At the r²SCAN level, the (100) facet of InS5Sr2Y [Cmc21] (InS5Sr2Y termination above InS5Sr2Y, from the bulk band edges) shows an E_vac − E_VBM of 5.33 eV.
At the r²SCAN level, an electron trapped by its own lattice distortion in Al2P4Sr3 [C2/c] (remark: no self-trapped carrier was found) shows a trapping energy of 0.00 eV.
At the r²SCAN level, the (001) surface of CaIrIn2Ga2 [Pmma] (ending in Ca over 2 In) shows a mean in-plane tensile surface stress of 0.9 N/m.
According to r2SCAN with HSE06 band edges, interstitial H in Y5ScN6 [C2/m] (in the growth that favours it most) has an E_f(q = +1, EF = E_VBM) of -0.09 eV and an E_f(q = 0, EF = E_VBM) of 0.97 eV.